DFT results

cubic BeTiIrGa (F-43m, cubic) by DFT-LDA (remark: doubtful) => electron band mass 4.04 m_0
tetragonal Pb2SnO4 (I4/mmm, tetragonal), at 3 gigapascals by AM05 => electron band mass 0.40 m_0
triclinic Li4B4TeSSe6 (P1, triclinic) by BEEF-vdW => electron band mass 0.45 m_0
tetragonal PbSn2Mg2Te5 (I4mm, tetragonal) by DFT (PBEsol) (remark: doubtful: the gap is so narrow that the bands may be inverted) => electron band mass 0.33 m_0
trigonal BaZnO2 (P3_121, trigonal) by r2SCAN meta-GGA => electron band mass 0.39 m_0
monoclinic Ba2Si3O8 (P2_1, monoclinic), -1.5% biaxial strain parallel to (001) by DFT (PBEsol) (remark: doubtful: the cell isn't fully relaxed) => electron band mass 0.45 m_0
wurtzite ZnSe (P63mc), -1.5% uniaxial strain along [1-100] by DFT (PBEsol) => electron band mass 0.10 m_0; vs lab value: unstrained ZnSe (F-43m): electron mass = 0.16 m_e (298 K, density-of-states)
moganite (SiO2) by MGGAC => electron band mass 0.50 m_0; vs lab value: SiO2 (amorphous): electron mass = 0.5 m_e (film, tunnelling effective mass, thermally grown thin oxide, Fowler-Nordheim tunnelling)
Rb2SiAsP (Ima2) by mTASK => electron band mass 0.97 m_0
triclinic C4H6N2O4 (P-1, triclinic), at 1 gigapascals by r2SCAN+D3(BJ)-ATM (remark: doubtful) => electron band mass 5.23 m_0
SnSi2O6 (C222), on the lattice of Si2GeO6 by r2SCAN meta-GGA => electron band mass 0.62 m_0
HP1-SiS2, +3.6% [010]/[100] shear strain by BLYP+D3 (remark: doubtful) => electron band mass 0.63 m_0
trigonal MgCd3Zn2S6 (P3m1, trigonal), -3% (11-20) biaxial strain, out-of-plane dimension fixed by DFT-LDA => electron band mass 0.17 m_0
trigonal Mg5ZnSe3Te3 (P3m1, trigonal) by BLYP => electron band mass 0.16 m_0
monoclinic BiAsTe3 (P2_1/m, monoclinic) by DFT (PBEsol) => electron band mass 0.16 m_0
hexagonal La2LuScO6 (P-6m2, hexagonal) by MS2 => electron band mass 0.53 m_0
rhombohedral NaLaAg2Cl6 (R3, rhombohedral), at 6 gigapascals by r2SCAN+rVV10 => electron band mass 0.51 m_0
triclinic ScSeCl7 (P1, triclinic), using the AlSeCl7 cell parameters by SG4 (remark: doubtful) => electron band mass 3.08 m_0
triclinic C10H6Cl2N2S2 (P-1, triclinic) by r2SCAN+D3(BJ)-ATM => electron band mass 0.95 m_0
monoclinic CaGa4O7 (C2/c, monoclinic), +1.5% [010] uniaxial strain by r2SCAN meta-GGA => electron band mass 0.36 m_0
BaSrAl2F10 (C2), on the lattice of BaSrGa2F10 by DFT (PBEsol) => electron band mass 0.54 m_0
hexagonal Cs6AgAuSe2 (P-6m2, hexagonal) by r2SCAN meta-GGA => electron band mass 0.58 m_0
hexagonal ZrSSe (P6_3mc, hexagonal), using the SnSSe cell parameters by LDA+SOC => electron band mass 0.66 m_0
rhombohedral BaAl2TiO6 (R32, rhombohedral) by SCAN => electron band mass 1.03 m_0